1. tetragonal BaIn2Te4 (101) (space group P4/nbm), 10.9 Å film: PBEsol ionization potential 5.17 eV
2. hexagonal LiSrP (11-20) (space group P63/mmc), 4.3 Å film: rVV10 ionization potential 2.86 eV
3. rhombohedral InSbSe2 (10-10) (space group R-3m), 7.2 Å film: LDA ionization potential 4.94 eV
4. LuYO4, thin (010)-oriented layer, about 7 Å thick (on the ordered crystal's own axes): PBEsol+SOC ionization potential 4.24 eV
5. orthorhombic beryllium silicon nitride (010) (space group Pna21), 8.6 Å film: rSCAN ionization potential 6.65 eV
6. Na4BaAs2 (space group R-3m), (11-20) surface, 12.5 Å film: PBEsol ionization potential 3.30 eV
7. hexagonal NaIBr2 (11-20) (space group P63/mmc), 4.6 Å film: r²SCAN+D3(BJ) ionization potential 6.61 eV
8. trigonal BaCo2F6 (11-20) (space group P-31m), 8.0 Å film: HSE06 ionization potential 7.01 eV
9. rhombohedral potassium tantalum oxide (10-11) (space group R-3), 13.6 Å film: HISS ionization potential 7.55 eV
10. hexagonal aluminium monoselenide (space group P63mc), two-dimensional structure, 2 layers: HSE06@PBE ionization potential 5.99 eV
11. rhombohedral LiTl2TiCl6 (10-10) (space group R-3), 6.0 Å film: r2SCAN ionization potential 4.87 eV
12. orthorhombic Sr2CdO3 (100) (space group Immm), 10.6 Å film: rVV10 ionization potential 3.86 eV
13. thortveitite-type manganese(II) pyroarsenate (110), 15.7 Å film: r²SCAN+rVV10 (remark: not the ground state) ionization potential 5.48 eV
14. trigonal LaTlI (space group P-3m1), two-dimensional structure, 2 layers: HSEsol ionization potential 4.24 eV
15. K3Cl2I (space group P-3m1), (11-20) surface, 9.2 Å film: N12-SX ionization potential 5.79 eV
16. Hg3S2Se (space group P3m1), (11-20) surface, 4.2 Å film: r²SCAN+D4 ionization potential 5.65 eV